Computed values

cubic gallium nitride (110) with a CdZnTe2(100) [zincblende (110)] overlayer by r2SCAN+rVV10 -> work of separation 0.99 J/m2, shortest nearest-neighbor distance across the interface 2.02 Å, interface dipole potential 0.06 eV
rhombohedral molybdenum disulfide (0001) with a hafnium digermanide (010) overlayer by r2SCAN+rVV10 (remark: this method failed a lab check: work of separation) -> work of separation 1.16 J/m2